Simulation summary

Formula & Case & Method & a [Å] & ⟨d⟩ from the doped site to its 4 NNs [Å] & Relative change in volume per atom [%] \\
\hline
half-Heusler CoGeV & Ge-site As, 1/8 substitution & r²SCAN & 5.469 & 2.347 & 0.025 \\